DFT results

formula; space group; case; method; remark; result
Al2MnV; F-43m; -; DFT-LDA; doubtful: the gap is so narrow that the bands may be inverted; hole effective mass m_h* harmonically averaged over directions 0.541 m_0
ordered Si0.75Ge0.25S2; P1; -; r2SCAN+D3(BJ); -; "hole effective mass m_h* harmonically averaged over directions 1.480 m_0; Hill-averaged shear modulus G_H 10.41 GPa; polycrystalline Young's modulus (Hill) 26.24 GPa; ΔH_mix relative to SiS2 (P21/c) and GeS2 (P21/c) 0.820 meV/atom; Poisson's ratio (Hill) 0.260"
Br3Ge2I3Sr; Cm; -; r2SCAN+rVV10; -; "hole effective mass m_h* harmonically averaged over directions 0.983 m_0; ΔH_mix relative to SrGe2Br6 (C2/m) and SrGe2I6 (C2/m) 1.961 meV/atom"
Cs2Se4TlV; I-42m; -; DFT-LDA; -; hole effective mass m_h* harmonically averaged over directions 1.441 m_0
I4LiSc; C2/m; 2D sheet, 1 layer; DFT-LDA; doubtful; hole effective mass m_h* harmonically averaged over directions 0.513 m_0
InGa2Te3; Cm; -; r2SCAN+D3(BJ); -; hole effective mass m_h* harmonically averaged over directions 0.332 m_0
BiCl4Sb3Se4; Cm; -; r2SCAN+D3(BJ); -; "hole effective mass m_h* harmonically averaged over directions 1.002 m_0; maximum phonon frequency at Γ (simulation cell) 226.0 1/cm; ΔH_mix relative to SbSeCl (P21/m) and BiSeCl (P21/m) -2.653 meV/atom"
ClCsF6; R-3; -; r2SCAN+SOC; doubtful; hole effective mass m_h* harmonically averaged over directions 4.382 m_0
AgS7Sc5Se; R3m; -; r2SCAN meta-GGA; -; "hole effective mass m_h* harmonically averaged over directions 0.893 m_0; ΔH_mix relative to Sc5AgS8 (F-43m) and Sc5AgSe8 (F-43m) 1.719 meV/atom"
BGa2InNP3; P1; -; DFT (PBEsol); -; "hole effective mass m_h* harmonically averaged over directions 0.399 m_0; Hill-averaged shear modulus G_H 60.73 GPa; polycrystalline Young's modulus (Hill) 153.5 GPa; maximum phonon frequency at Γ (simulation cell) 825.8 1/cm; ΔH_mix relative to Ga3BNP3 (Cm) and In3BNP3 (Cm) 32.58 meV/atom; Poisson's ratio (Hill) 0.264"
Ag2CdP2S6; C2/c; 2D sheet, 2 layers; HSE06+D3; doubtful; hole effective mass m_h* harmonically averaged over directions 0.552 m_0
Mg6SeS5; Pm; -; r2SCAN+rVV10; -; hole effective mass m_h* harmonically averaged over directions 0.864 m_0